TaPtIn (No. 216)
functional: PET-OMat-S (machine-learned potential)
longitudinal speed of sound in a polycrystal: 4.170 km/s
transverse speed of sound in a polycrystal: 2.052 km/s
elastic Debye temperature: 250.7 K

FrRbO4 (No. 12), F replacing O (F(O)) (site 1 of 2), 1 in 16
functional: DFT (r2SCAN)
density of states within about 0.4 eV of the Fermi level: 1.274 states/eV per atom

CuIr2Al4 (No. 123)
functional: PET-OMat-S (machine-learned potential)
bulk modulus: 143 GPa

Co8Ni (I4/mmm), neutral C interstitial, 27-atom cell, Ni-rich
functional: DFT (PBEsol)
defect formation energy: 0.32 eV

Rb2MgMnF6 (No. 225), Au replacing Mg (Au(Mg)), 1 in 4
functional: mBEEF
net spin moment of the cell: 19 μB
largest spin moment on one atom: 4.657 μB

K2MoO3S (No. 12), neutral vacancy on the O sublattice (V(O)) (2-fold site), 28-atom cell
functional: hybrid DFT (HSE06)
calculated widest gap near the Fermi level: 2.287 eV
calculated gap between filled and empty levels: 2.287 eV

Zr2Zn2GaAl, (11-20) film, about 8 Å thick, with Sn for the outermost Al
functional: MS0
work function: 4.53 eV

CuB2C8N8, neutral vacancy on the C sublattice (V(C)) (site 1 of 3) in a sheet, 19-atom cell
functional: HISS
remark: doubtful
electron affinity: 4.47 eV